Simulation summary

| Crystal | System | Functional | Remark | Result |
|---|---|---|---|---|
| the gas-phase reaction MoMe6 + NH3 → MoMe5(NH2) + CH4 | - | PBE0-D3(BJ) | not checked against measurements | reaction enthalpy at 298 K -77.0 kJ/mol; reaction entropy at 298 K and 1 bar 7 J/(mol K) |
| ZnO(0001) (wurtzite, hydroxylated, 5.6 bridging OH/nm²) | O atom (in C5H7O2; bonded to C, and to Zn of the surface; one of 2 alike) of reacted acetylacetone (enol) (split into C5H7O2 (on Zn) and H (on O)), coverage 0.92 per nm² | r2SCAN ΔSCF on r2SCAN+rVV10 geometries | the slab has an unscreened polarization field; the slab's own field lowers the top's lines by roughly 0.2 eV against the substrate's; other products may be lower | core-level O 1s binding energy (from the vacuum level of the adsorbate-free surface, calibrated to one measured line) 534.96 eV; core-level O 1s binding-energy shift (relative to the substrate's own line) 1.69 eV; initial-state part of the O 1s shift (relative to the substrate's own line) 0.82 eV |